[hybrid DFT (HSE06)] NiV₅ (Cmmm, #65) (remark: without LO-TO splitting): highest phonon wavenumber at q = 0 (without LO–TO splitting) = 311 1/cm
[r²SCAN+rVV10] CaGe2Br6 (R-3m) (remark: without LO-TO splitting): highest phonon wavenumber at q = 0 (without LO–TO splitting) = 266 1/cm
[HSEsol] Si5C (P3m1), at 6 GPa (remark: without LO-TO splitting): highest phonon wavenumber at q = 0 (without LO–TO splitting) = 787 1/cm
[MACE-MPA-0+D3(BJ) (machine-learned potential)] NbAlO₄ (P2/c, #13) (remark: without LO-TO splitting): highest phonon wavenumber at q = 0 (without LO–TO splitting) = 797 1/cm